DFT results

At the Meep, on r²SCAN level, Mn3Ni5Sn4 [P-3m1, trigonal] (gap: HSE06) shows a mask's difference in best focus between two pitches of 8.0 nm and a contrast of the mask's dense lines of 93.6 %.
According to an index that was given by hand, Ba4Zn3Ga5 [P-6m2] (gap: HSE06) (remark: with an index that was given by hand) has a mask's difference in best focus between two pitches of 6.3 nm, a thickness for an optical density of 3 at 193 nm of 59 nm, a contrast of the mask's dense lines of 96.6 %, a film's refractive index n at 193 nm of 1.80 and a film's extinction coefficient k at 193 nm of 1.80.